Simulation summary

When YScOSe2 (space group P4/nmm) is calculated with r²SCAN (remark: without LO-TO splitting), the highest optical phonon frequency at Γ is 532 1/cm.